Calculated properties

| Crystal | Symmetry | Functional | Largest lasting moment of a d shell in the paramagnet [μB] | Largest instantaneous moment of a d shell [μB] |
|---|---|---|---|---|
| Mn3Ge | P63/mmc | PBEsol+DMFT | 1.544 | 2.428 |